With DLPNO-CCSD(T)/CBS//B3LYP-D4 plus ωB97M-V/SMD solvation, we obtain for the aqueous reaction HF + Al(OH)2(SbH2)(H2O) → AlF(OH)2(H2O) + SbH3 (undissociated molecules at 1 mol/L in pure water, no explicit solvent) (remark: checked against only a few measurements; the continuum hydrates HF too weakly) a Gibbs free energy of reaction at 25 °C of -141.2 kJ mol⁻¹.

Calculations on the formation of SiF(CH3)3 and SiH3(OH) from Si(CH3)3(OSiH3) and HF in aqueous solution (undissociated molecules at 1 mol/L in pure water, no explicit solvent) with ωB97M-V/C-PCM//B3LYP-D4 (remark: checked against only a few measurements) yield a Gibbs free energy of reaction at 25 °C of -33.4 kJ mol⁻¹.

Calculations on the aqueous reaction HCl + Zn(OH)(OIn(OH)2(H2O))(H2O)2 → In(OH)3(H2O) + ZnCl(OH)(H2O)2 (undissociated molecules at 1 mol/L in pure water, no explicit solvent) with PBE0-D3(BJ)/SMD//B3LYP-D4 (remark: checked against only a few measurements) yield a Gibbs free energy of reaction at 25 °C of -44.6 kJ mol⁻¹.

Calculations on the formation of CH3COOH and SiH(SiH3)2(OGeH3) from CH3C(O)OOH and SiH(GeH3)(SiH3)2 in aqueous solution (undissociated molecules at 1 mol/L in pure water, no explicit solvent) with LC-ωPBE-D3(BJ)/SMD//B3LYP-D4 (remark: checked against only a few measurements) yield a Gibbs free energy of reaction at 25 °C of -402.0 kJ mol⁻¹.

With DLPNO-CCSD(T)/CBS//B3LYP-D4 plus ωB97M-V/SMD solvation, we obtain for the formation of H2SO4 and Si(OH)3(OCH2SiH3) from S(O)2(OH)(OOH) and Si(OH)3(CH2SiH3) in aqueous solution (undissociated molecules at 1 mol/L in pure water, no explicit solvent) (remark: checked against only a few measurements) a Gibbs free energy of reaction at 25 °C of -334.9 kJ mol⁻¹.

Calculations on the aqueous reaction H2O + Zn(OH)(OZn(OH)(H2O)2)(H2O)2 → Zn(OH)2(H2O)2 + Zn(OH)2(H2O)2 (undissociated molecules at 1 mol/L in pure water, no explicit solvent) with PBE0-D3(BJ)/SMD//B3LYP-D4 (remark: checked against only a few measurements) yield a Gibbs free energy of reaction at 25 °C of 60.0 kJ mol⁻¹.

With ωB97M-V/C-PCM//B3LYP-D4, we obtain for the aqueous reaction Si(OCH3)3(CH=CH2) + H2O → Si(OH)(OCH3)2(CH=CH2) + CH3OH (undissociated molecules at 1 mol/L in pure water, no explicit solvent) (remark: checked against only a few measurements) a Gibbs free energy of reaction at 25 °C of -9.4 kJ mol⁻¹.

Calculations on the reaction of Si(NH2)2(NHSiH3)2 with H3PO4 in aqueous solution to form SiH3(NH2) and Si(NH2)2(NHSiH3)(OP(O)(OH)2) (undissociated molecules at 1 mol/L in pure water, no explicit solvent) with ωB97M-V/C-PCM//B3LYP-D4 (remark: checked against only a few measurements) yield a Gibbs free energy of reaction at 25 °C of -59.1 kJ mol⁻¹.

Calculations on the formation of GeHF(SiH3)2 and H2 from HF and GeH2(SiH3)2 in aqueous solution (undissociated molecules at 1 mol/L in pure water, no explicit solvent) with LC-ωPBE-D3(BJ)/SMD//B3LYP-D4 (remark: checked against only a few measurements; the continuum hydrates HF too weakly) yield a Gibbs free energy of reaction at 25 °C of -15.5 kJ mol⁻¹.

Calculations on the aqueous reaction HOOCCOOH + Zn(OH)(OIn(OH)2(H2O))(H2O)2 → Zn(OH)(OC(O)(C(O)(OH)))(H2O)2 + In(OH)3(H2O) (undissociated molecules at 1 mol/L in pure water, no explicit solvent) with ωB97M-V/SMD//B3LYP-D4 (remark: checked against only a few measurements) yield a Gibbs free energy of reaction at 25 °C of -12.9 kJ mol⁻¹ and an electronic energy difference ΔEel (products minus reactants) of 3.9 kJ mol⁻¹.

With PBE0-D3(BJ)/SMD//B3LYP-D4, we obtain for the aqueous reaction CH3COOH + Ge(OH)3(OSiH3) → Ge(OH)3(OC(O)(CH3)) + SiH3(OH) (undissociated molecules at 1 mol/L in pure water, no explicit solvent) (remark: checked against only a few measurements) a Gibbs free energy of reaction at 25 °C of 13.7 kJ mol⁻¹.

Calculations on the aqueous reaction Si(NH2)3(NHSi(NH2)3) + H3PO4 → Si(NH2)4 + Si(NH2)3(OP(O)(OH)2) (undissociated molecules at 1 mol/L in pure water, no explicit solvent) with r2SCAN-D4/SMD//B3LYP-D4 (remark: checked against only a few measurements) yield a Gibbs free energy of reaction at 25 °C of -83.8 kJ mol⁻¹.

With ωB97M-V/C-PCM//B3LYP-D4, we obtain for the formation of Si(OH)2(GeH3)(ONH2) and GeH4 from NH2OH and Si(OH)2(GeH3)2 in aqueous solution (undissociated molecules at 1 mol/L in pure water, no explicit solvent) (remark: checked against only a few measurements) a Gibbs free energy of reaction at 25 °C of -98.7 kJ mol⁻¹.

With ωB97M-V/SMD//B3LYP-D4, we obtain for the formation of H2O and SiH2(OH)(OPH2) from H2O2 and SiH2(OH)(PH2) in aqueous solution (undissociated molecules at 1 mol/L in pure water, no explicit solvent) (remark: checked against only a few measurements) a Gibbs free energy of reaction at 25 °C of -398.9 kJ mol⁻¹ and an electronic energy difference ΔEel (products minus reactants) of -413.6 kJ mol⁻¹.

With LC-ωPBE-D3(BJ)/SMD//B3LYP-D4, we obtain for the formation of GaF(OH)2(H2O) and SbH3 from HF and Ga(OH)2(SbH2)(H2O) in aqueous solution (undissociated molecules at 1 mol/L in pure water, no explicit solvent) (remark: checked against only a few measurements; the continuum hydrates HF too weakly) a Gibbs free energy of reaction at 25 °C of -42.5 kJ mol⁻¹.

With r2SCAN-D4/SMD//B3LYP-D4, we obtain for the aqueous reaction H2O + SiF2(OH)(OSiF3) → SiF3(OH) + SiF2(OH)2 (undissociated molecules at 1 mol/L in pure water, no explicit solvent) (remark: checked against only a few measurements) a Gibbs free energy of reaction at 25 °C of -10.7 kJ mol⁻¹.